Simulation summary

- gaseous tantalum pentachloride (TaCl5), Ta atom (bonded to 5 Cl), isolated-molecule calculation: RPBE ΔSCF on r²SCAN+rVV10 geometries (remark: its lab check passed, but lacked some of these elements; its calibration, in a metal, may not carry over; less sure for a transition metal in a compound) Ta 4f7/2 core-electron binding energy (CEBE) relative to vacuum after calibration to a single measured line 33.30 eV
- amorphous multicomponent oxide with In, Ga and Zn cations in a mole ratio of 4:2:3, hydroxyl's O at interstitial H (charge -1; with two electrons trapped on metals): LAK ΔSCF on r²SCAN geometries (remark: a learned potential made the glass; without the cell's charged background, about 0.2 eV higher per unit of positive charge; most sites may ionize in a larger cell; some sites include a lasting rearrangement of the glass; most sites are probably less stable than at charge +1) O 1s ⟨ΔEb⟩ over 23 sites (zero at the mean O binding energy of the film without defects) 1.21 eV, O 1s chemical shift with respect to the average O 1s binding energy in the defect-free film, lowest of 23 sites 0.62 eV, highest O 1s core-level shift among 23 sites, relative to the mean O 1s binding energy of the defect-free film 2.00 eV, O 1s core-level binding energy shift relative to the O average in the defect-free film, averaged over the 3 sites bonded to 1 Ga and 1 Zn 1.40 eV, mean shift in O 1s core-electron binding energy (ΔCEBE) across the 4 sites whose first coordination shell is 2 In, measured from the O average in the defect-free film 1.02 eV, O 1s core-level binding energy shift relative to the O average in the defect-free film, averaged over the 5 sites bonded to 2 In and 1 Zn 1.11 eV
- bixbyite In2O3, Re incorporated on the In sublattice, ground-state structure at each charge state q: DFT-HSE06 (remark: the supercell may bias an open shell's anisotropy; not checked against measurements) defect level E(+3/+2) − Ev, hydrostatic strain with ΔV/V₀ = -1.5% 1.465 eV, defect level E(+3/+2) − Ev, hydrostatic strain with ΔV/V₀ = +1.5% 1.617 eV, charge transition level ε(+3/+2) relative to the VBM at -2% biaxial strain in the (001) plane, most favorable defect orientation 1.433 eV, charge transition level ε(+3/+2) relative to the VBM at +2% biaxial strain in the (001) plane, most favorable defect orientation 1.663 eV, ε(+3/+2) − E_VBM for the lowest-energy orientation under [110] uniaxial stress at -1% strain 1.522 eV, ε(+3/+2) − E_VBM for the lowest-energy orientation under [110] uniaxial stress at +1% strain 1.564 eV
- step in which adsorbed Al(C2H5)2 and adsorbed RhF6 react to give adsorbed Al(C2H5)2F and adsorbed RhF5 on Al/Rh-terminated RhAl(110): rev-vdW-DF2 (remark: this method puts whole depositions too far uphill) reaction energy at infinite separation of the adsorbed species -4.13 eV
- TiN(111)/Hf0.5Zr0.5O2/TiN(111) heterostructure with an orthorhombic Hf0.5Zr0.5O2 layer, N atom (bonded to 6 Ti at 2.13 to 2.18 Å; 3.5 Å into the electrode from the electrode's outer plane that the polarization points towards) in a stack: DFT-r2SCAN (remark: one small model of the interface; the stack's own moments are left out) topological (Bader) charge of N in the ground state -1.81 e
- wurtzite-type Al0.75Sc0.25N with charge-balanced vacancy concentrations of 2.08% on the cation sublattice and 2.08% on the N sublattice, zero stress, one Al35Sc12N47 special quasirandom structure (SQS), single-domain: r²SCAN+rVV10 e33^clamped-ion -0.41 C/m2, internal-strain contribution to the piezoelectric constant e33 2.88 C/m2, unrelaxed-ion elastic constant C33 370 GPa
- Al2Y (space group Fd-3m): r²SCAN + defect scattering theory (remark: not checked against measurements; this defect holds the excess only below a site fraction of about 1e-12 at 400 °C) Δρ0 per at.% excess Y, Al-vacancy-compensated, dilute limit 77.7 micro-ohm cm
- isolated neutral Sc–Ga atom pair, lowest state found, E(AB) − E(A) − E(B): scalar-relativistic CCSD(T) (remark: not checked against measurements) interatomic potential energy U(r) at r = 1.1 Å 64.65 eV, interatomic potential energy U(r) at r = 1.2 Å 42.43 eV, interatomic potential energy U(r) at r = 1.3 Å 28.10 eV, interatomic potential energy U(r) at r = 1.4 Å 18.83 eV, interatomic potential energy U(r) at r = 1.5 Å 12.76 eV, interatomic potential energy U(r) at r = 1.6 Å 8.715 eV